With DFT-r2SCAN, we obtain for tetragonal In2Sc2Zr (I4/mmm, #139) a resistivity times mean free path, ρλ (along c) of 43.33 10⁻¹⁶ Ω m².
Calculations on rhombohedral Li2CdZnAs2 (R3m, #160) with DFT-PBEsol yield an elastic constant C33 of 114.6 GPa, an elastic constant C44 of 34.57 GPa, a Poisson's ratio (Hill average) of 0.229, a longitudinal speed of sound in a polycrystal of 4.543 km/s, a transverse speed of sound in a polycrystal of 2.693 km/s and an elastic Debye temperature of 335.1 K.
Calculations on monoclinic Be2Si2As3P (C2, #5) with DFT-r2SCAN yield a mean electronic relative permittivity of 9.413 and a long-wavelength refractive index (mean over directions) of 3.068.
Calculations on trigonal Sn4HfS4Se6 (P3m1, #156) with optB88-vdW yield a formation energy of -0.61 eV/atom.
With PET-OMAD-S (machine-learned potential), we obtain for tetragonal VCuGa2 (P4/mmm, #123) a formation energy of -0.22 eV/atom.
Calculations on tetragonal WRuIr2 (I4/mmm, #139) with MACE-MPA-0 (machine-learned potential) yield a bulk modulus of 380 GPa.
With r²SCAN+D3(BJ)-ATM+SOC, we obtain for trigonal MgYAu2Cd2 (P-3m1, #164) a density of states within about 0.2 eV of the Fermi level of 0.435 states/eV per atom.
Calculations on YFe2GeSi (I4mm) (+1.5% biaxial strain in the (001) plane, other dimensions held) with mBEEF (remark: doubtful: it relaxed to a cell whose proportions differ from the given one's by over 8%) yield a computed band gap of 0.00 eV.
With DFT-PBEsol, we obtain for hexagonal BaMgSe2 (P6_3/mmc, #194) (remark: doubtful: two programs disagree under PBEsol) a mean electron effective mass of 0.19 m_e.
With r²SCAN+D3(BJ), we obtain for monoclinic HBiS2 (C2/m, #12) a static dielectric constant of 63.2.
Calculations on TiGeSi2O8 (Immm) (+1.6% biaxial strain in the (001) plane, other dimensions held) with r²SCAN+D3(BJ) yield an energy relative to the unstrained cell of 11.33 meV/atom and a mean in-plane stress, positive in tension of 12.47 GPa.
Calculations on cubic Ba2GaSbO6 (Fm-3m, #225) with DFT (LDA) yield a volume of 12.9 Å³/atom.
Calculations on trigonal Zn3SeTe2 (P3m1, #156) with Stillinger-Weber (force field) yield a shear modulus (Hill average) of 28.26 GPa, a Young's modulus (Hill average) of 74.65 GPa, an elastic constant C11 of 114.4 GPa, an elastic constant C12 of 54.13 GPa, an elastic constant C13 of 45.31 GPa and an elastic constant C33 of 107.5 GPa.
Calculations on rhombohedral SrCu (R-3m, #166) (uniaxial strain ε = -1% along [0001]) with SevenNet-l3i5 (machine-learned potential) (remark: without LO-TO splitting) yield a highest zone-center phonon frequency of 200 cm-1.
Calculations on rhombohedral Sr2PCl (R-3m, #166) with DFT-PBEsol yield an elastic Debye temperature of 264.3 K.
With vdW-DF-cx, we obtain for trigonal PbZnSnS3 (P3m1, #156) a computed band gap of 0.00 eV.